First-principles data

formula	space group	case	theory	remark	result	experiment
Cd$_{4}$ZnSTe$_{4}$	Imm2	-	PBEsol	-	cell parameter a 4.440 Å; lattice parameter b 4.441 Å; unit-cell parameter c 31.32 Å; calculated density 5.686 g/cc; mean nearest-neighbour distance 2.684 Å; shortest interatomic distance d$_{min}$ 2.578 Å	-
ordered Cs0.5Rb0.5SbS2	C2	-	r2SCAN	-	formation energy from the elements -0.88 eV per atom	-
Cu$_{12}$Al$_{3}$Ge	Im$\bar{3}$m	-	r2SCAN	-	calculated density 7.838 g/cc; mean nearest-neighbour distance 2.572 Å; cell parameter a 7.295 Å; avg. distance from Ge to its 12 NNs 2.587 Å; avg. distance from Al to its 12 NNs 2.576 Å	-
Na$_{2}$CdSnO$_{4}$	P2/m	N at the O position (NO) (next to 1 Cd, 3 Na and 2 Sn), on 1 of 16 sublattice sites	DD-r2SCANH	-	theoretical widest band gap in the vicinity of the Fermi level 3.578 eV; theoretical ε(lowest unoccupied) − ε(highest occupied) 3.578 eV; net magnetic moment of the simulation cell (spin only) 1 μB; largest atomic spin magnetic moment 0.734 μB	-
Ta$_{2}$BP	P6$_{3}$/mmc	-	r2SCAN	-	DOS near E$_{F}$ (about ±0.4 eV) 0.209 states/eV per atom	-
BeZn$_{4}$S$_{3}$Te$_{2}$	R3m	-	HSE06	-	formation energy from the elements -0.71 eV per atom	-
CaPt$_{3}$Ga$_{2}$	P6/mmm	-	r2SCAN	-	elastic tensor component C$_{44}$ 64.25 GPa; isotropic Poisson ratio (VRH) 0.288; polycrystalline P-wave velocity 4.569 km s⁻¹; polycrystalline shear wave velocity 2.493 km s⁻¹; elastic-constant Debye temperature T$_{D}$ 317.2 K	-
Sr$_{2}$BiNbO$_{6}$	R3	-	r2SCAN	-	threshold energy for strong absorption (10 per micrometer) 3.413 eV; 589 nm reflectivity 16.48 %; optical constant n at 589 nm 2.367; optical extinction coefficient at a wavelength of 589 nm 0.000; optical constant n at 193 nm 1.993; optical extinction coefficient at a wavelength of 193 nm 1.203	-
Ta$_{3}$MoC$_{2}$	P3m1	neutral antisite Mo on the Ta sublattice (MoTa) (site 1 of 3), pure-element reservoirs, 24-atom supercell	MS0	doubtful: it includes the strain energy of another functional's geometry	defect formation energy 1.02 eV	-
SrAu$_{2}$Ag$_{2}$	I4/mmm	Pd at the Ag position (PdAg), on 1 of 10 sublattice sites	rev-vdW-DF2	-	DOS near E$_{F}$ (about ±0.4 eV) 0.323 states/eV per atom	-
Cd4Zn3SeTe6	R3m	Bi substituting for Te (site 3 of 6), 1 in 18	r2SCAN	-	cell parameter a 4.443 Å; unit-cell parameter c 77.30 Å; ⟨d⟩ from the doped site to its 4 NNs 2.779 Å; relative change in volume per atom 0.214 %	-
Ta$_{2}$RuSi$_{2}$	C2/m	Ge at the Si position (GeSi), on 1 of 12 sublattice sites	PET-MAD-S 1.6 (machine-learned potential)	-	substitution energy 0.91 eV	-
MgHg$_{2}$ZnS$_{4}$	R3m	-	HSE06	-	formation energy from the elements -0.74 eV per atom	-
Gd$_{6}$MoO$_{12}$	R$\bar{3}$	N at the O position (NO) (next to 4 Gd), x_N = 8.33%	PBEsol	doubtful	cell parameter a 9.798 Å; unit-cell parameter c 9.419 Å; ⟨d⟩ from the doped site to its 4 NNs 2.276 Å; relative change in volume per atom 0.010 %	-
CoNi$_{7}$	P$\bar{6}$m2	Cu at the Ni position (CuNi) (site 1 of 3), on 1 of 21 sublattice sites	v2-sregTM	-	DOS near E$_{F}$ (about ±0.4 eV) 1.353 states/eV per atom; spin polarization near the Fermi level -73.15 %; net magnetic moment of the simulation cell (spin only) 18.38 μB; largest atomic spin magnetic moment 1.860 μB	-
RaGa$_{2}$SiSe$_{6}$	P1	neutral interstitial Cu atom (Cu$_{\mathrm{i}}$), calculated in a cell of 30 atoms	r2SCAN	-	theoretical widest band gap in the vicinity of the Fermi level 1.735 eV; theoretical ε(lowest unoccupied) − ε(highest occupied) 0.000 eV	-
BaCu2Al	P63/mmc	-	HSE06	-	DOS near E$_{F}$ (about ±0.2 eV) 0.461 states/eV per atom	-
SbAs$_{3}$Se$_{6}$	Pmc2$_{1}$	-	r2SCAN+rVV10	doubtful: it includes the strain energy of another functional's geometry	formation energy from the elements -0.14 eV per atom	-
CaGa$_{2}$Al	Pnma	-	r2SCAN	-	cell parameter a 7.344 Å; lattice parameter b 4.098 Å; unit-cell parameter c 11.21 Å; calculated density 4.067 g/cc; mean nearest-neighbour distance 2.659 Å; shortest interatomic distance d$_{min}$ 2.473 Å	-
NbMoRuC	P$\bar{6}$m2	Ta at the Nb position (TaNb), on 1 of 8 sublattice sites	PBEsol	-	substitution energy -0.14 eV	-
TiN	Pm-3m	-	TM	-	theoretical bandgap 0.00 eV	TiN (phase not stated): band gap 0 eV (metallic, no gap)
BaZn$_{2}$Sb$_{2}$	I4/mmm	Te at the Sb position (TeSb), on 1 of 10 sublattice sites	HSE06	doubtful: it includes the strain energy of another functional's geometry	substitution energy -0.31 eV	-
MgMnRhPt	-	(110) film, about 9 Å thick, with Cd for the outermost Mg	PBEsol	-	DOS near E$_{F}$ (about ±0.2 eV) 0.738 states/eV per atom; spin polarization near the Fermi level 38.51 %; largest atomic spin magnetic moment 3.799 μB	-
Li$_{2}$MnBr$_{5}$	Cm	Co at the Mn position (CoMn), on 1 of 4 sublattice sites	PBEsol	-	theoretical ε(lowest unoccupied) − ε(highest occupied) 0.156 eV	-